First-principles data

| Formula | Symmetry | Method | Result |
|---|---|---|---|
| ordered Mg0.5Cd0.5O | R-3m, no. 166 | r²SCAN | C33 295.0 GPa; C44 68.25 GPa; Poisson's ratio from the Hill-averaged bulk and shear moduli 0.286; isotropic aggregate VP 6.439 km/s; shear sound speed (polycrystalline) 3.525 km/s; Debye temperature from elastic constants 522.8 K |
| CN4Ta4V | P3m1, no. 156 | PBEsol | C33 842.5 GPa; C44 212.1 GPa; Poisson's ratio from the Hill-averaged bulk and shear moduli 0.224; isotropic aggregate VP 6.954 km/s; shear sound speed (polycrystalline) 4.147 km/s; Debye temperature from elastic constants 627.3 K |
| Cu2MoNi | P4mm, no. 99 | PBEsol | C33 262.4 GPa; C44 131.4 GPa; Drude plasma energy ħω_p averaged over directions 5.571 eV; intraband plasma energy for polarisation parallel to the basal plane 6.274 eV; c-axis Drude plasma frequency 3.792 eV; direction-averaged ρλ 8.646 10⁻¹⁶ Ω m² |
| GeTiZr | P-62m, no. 189 | PBEsol | C33 195.1 GPa; C44 102.7 GPa; Poisson's ratio from the Hill-averaged bulk and shear moduli 0.252; isotropic aggregate VP 6.176 km/s; shear sound speed (polycrystalline) 3.554 km/s; Debye temperature from elastic constants 451.4 K |